First-principles data

Formula, System, Theory, Remark, Result
"bare NiSi(010), in the setting Pnma, whose b is the shortest axis", "surface Ni atom (bonded to H and 4 Si, and to Ge of the adsorbate; 0.3 Å above the adsorbate-free surface's top heavy atom) beside intact adsorbed GeH4, coverage 0.89 per nm²", PBEsol ΔSCF on r2SCAN+rVV10 geometries, "its lab check passed, but had no case like this; the thin slab distorts; the surface is metastable, as it has a lower form; partly dissociated, with a bond stretched by over 18%; its calibration, in a metal, may not carry over; at best metastable, as a reacted form is lower", "EB(Ni 2p3/2) (EF = 0, calibrated to one experimental line) 853.45 eV"
NiAl(110) (clean surface), "surface Ni atom (bonded to 6 Al and 3 Ni, and to S of the adsorbate; 0.1 Å above the adsorbate-free surface's top heavy atom) beside reacted SF6 (split into F3S (on Ni) and 3 × F (on Al)), θ = 1.08 nm⁻²", RPBE ΔSCF on r2SCAN+rVV10 geometries, "its lab check passed, but had no case like this; other products may be lower", "EB(Ni 2p3/2) (EF = 0, calibrated to one experimental line) 853.73 eV; XPS chemical shift of Ni 2p3/2 from the substrate component 0.86 eV"